Simulation summary

Interstitial As in In7AlAs8 in F-43m (in the growth that favours it most) was studied in r2SCAN+rVV10 with HSE06 band edges, where its energy of formation for net charge +3 with the electron chemical potential at the VBM equals 2.16 eV, its energy of formation for net charge +2 with the electron chemical potential at the VBM equals 2.18 eV, its energy of formation for net charge +1 with the electron chemical potential at the VBM equals 2.25 eV, its energy of formation for net charge 0 with the electron chemical potential at the VBM equals 2.49 eV and its energy of formation for net charge -1 with the electron chemical potential at the VBM equals 3.40 eV.
V_O in Ba3Al4O9 in P-1 (site 2i at 0.04 0.79 0.37, in the growth that favours it most) was studied in r2SCAN with HSE06 band edges (remark: further charges may be stable), where its energy of formation for net charge +2 with the electron chemical potential at the VBM equals -6.18 eV, its energy of formation for net charge +1 with the electron chemical potential at the VBM equals -2.88 eV and its energy of formation for net charge 0 with the electron chemical potential at the VBM equals 0.75 eV.
Ca_Bi in Ca2Bi2Se5 in P-3m1 (in the growth that favours it most) was studied in r2SCAN+rVV10 with HSE06 band edges, where its energy of formation for net charge 0 with the electron chemical potential at the VBM equals 0.80 eV and its energy of formation for net charge -1 with the electron chemical potential at the VBM equals 0.81 eV.
Se vacancy in La10Se19 in P42/n (site 8g at 0.07 0.61 0.75, in the growth that favours it most) was studied in r2SCAN+rVV10 with HSE06 band edges (remark: further charges may be stable), where its energy of formation for net charge +2 with the electron chemical potential at the VBM equals 0.21 eV, its energy of formation for net charge +1 with the electron chemical potential at the VBM equals 0.67 eV, its energy of formation for net charge 0 with the electron chemical potential at the VBM equals 0.68 eV, its energy of formation for net charge -1 with the electron chemical potential at the VBM equals 1.69 eV and its energy of formation for net charge -2 with the electron chemical potential at the VBM equals 2.61 eV.
N_O in Sc6MoO12 in R-3 (site 18f at 0.03 0.18 0.88, in the growth that favours it most) was studied in r2SCAN with HSE06 band edges (remark: further charges may be stable), where its energy of formation for net charge +3 with the electron chemical potential at the VBM equals -1.99 eV, its energy of formation for net charge +2 with the electron chemical potential at the VBM equals -0.14 eV, its energy of formation for net charge +1 with the electron chemical potential at the VBM equals 1.69 eV, its energy of formation for net charge 0 with the electron chemical potential at the VBM equals 3.71 eV and its energy of formation for net charge -1 with the electron chemical potential at the VBM equals 4.87 eV.
Within r2SCAN+rVV10 with HSE06 band edges, Se_As in wurtzite indium arsenide in P63mc (in the growth that favours it most) is found to have an energy of formation for net charge +1 with the electron chemical potential at the VBM of -0.42 eV and an energy of formation for net charge 0 with the electron chemical potential at the VBM of 0.04 eV.
Within r2SCAN+rVV10 with HSE06 band edges, V_Sr in Sr3Te2S in I4/mmm (site 2a at 0 0 0, in the growth that favours it most) is found to have an energy of formation for net charge +2 with the electron chemical potential at the VBM of 1.74 eV, an energy of formation for net charge -1 with the electron chemical potential at the VBM of 2.53 eV and an energy of formation for net charge -2 with the electron chemical potential at the VBM of 3.21 eV.
Cu_Ge in Cu2GeSe3 (copper germanium selenide) in Cc (in the growth that favours it most) was studied in r2SCAN with HSE06 band edges (remark: further charges may be stable), where its energy of formation for net charge -2 with the electron chemical potential at the VBM equals 1.65 eV and its energy of formation for net charge -3 with the electron chemical potential at the VBM equals 2.60 eV.
V_Cu in AgCu3O2 in R-3m (in the growth that favours it most) was studied in r2SCAN with HSE06 band edges, where its energy of formation for net charge 0 with the electron chemical potential at the VBM equals 1.81 eV and its energy of formation for net charge -1 with the electron chemical potential at the VBM equals 1.93 eV.
Within r2SCAN+rVV10 with HSE06 band edges, F_Br in CsNb4Br11 in Pmma (site 2f at 0.25 0.5 0.58, in the growth that favours it most) is found to have an energy of formation for net charge 0 with the electron chemical potential at the VBM of 0.67 eV.
V_Te in smirnite (Bi2O2(TeO3)) (in the growth that favours it most) was studied in r2SCAN+rVV10 with HSE06 band edges (remark: further charges may be stable), where its energy of formation for net charge +2 with the electron chemical potential at the VBM equals 2.41 eV, its energy of formation for net charge +1 with the electron chemical potential at the VBM equals 3.64 eV, its energy of formation for net charge 0 with the electron chemical potential at the VBM equals 5.13 eV, its energy of formation for net charge -1 with the electron chemical potential at the VBM equals 6.40 eV, its energy of formation for net charge -2 with the electron chemical potential at the VBM equals 8.01 eV and its energy of formation for net charge -4 with the electron chemical potential at the VBM equals 11.17 eV.
Al_Ge in AgInGeTe4 in I-4 (in the growth that favours it most) was studied in r2SCAN+rVV10 with HSE06 band edges, where its energy of formation for net charge 0 with the electron chemical potential at the VBM equals 0.69 eV and its energy of formation for net charge -1 with the electron chemical potential at the VBM equals 0.72 eV.
Within r2SCAN+rVV10 with HSE06 band edges, interstitial H in PtO2N2 in R-3m (in equilibrium with the phases into which the crystal would decompose) is found to have an energy of formation for net charge +1 with the electron chemical potential at the VBM of -0.69 eV, an energy of formation for net charge 0 with the electron chemical potential at the VBM of 1.48 eV and an energy of formation for net charge -1 with the electron chemical potential at the VBM of 3.91 eV.
Within r2SCAN with HSE06 band edges, V_Ba in Ba2MgSi2O7 (barium magnesium disilicate) in P-421m (in the growth that favours it most) (remark: further charges may be stable) is found to have an energy of formation for net charge -1 with the electron chemical potential at the VBM of 5.34 eV and an energy of formation for net charge -2 with the electron chemical potential at the VBM of 7.75 eV.
Within r2SCAN with HSE06 band edges, F_O in wolframite-type scandium tantalate in P2/c (site 4g at 0.24 0.12 0.59, in the growth that favours it most) is found to have an energy of formation for net charge +1 with the electron chemical potential at the VBM of -3.70 eV, an energy of formation for net charge 0 with the electron chemical potential at the VBM of 0.97 eV and an energy of formation for net charge -1 with the electron chemical potential at the VBM of 6.23 eV.
Within r2SCAN+rVV10 with HSE06 band edges, Sb_i in GaAl3Sb4 in P-43m (in the growth that favours it most) is found to have an energy of formation for net charge +3 with the electron chemical potential at the VBM of 2.71 eV, an energy of formation for net charge +2 with the electron chemical potential at the VBM of 2.92 eV, an energy of formation for net charge +1 with the electron chemical potential at the VBM of 2.62 eV, an energy of formation for net charge 0 with the electron chemical potential at the VBM of 3.32 eV and an energy of formation for net charge -1 with the electron chemical potential at the VBM of 4.05 eV.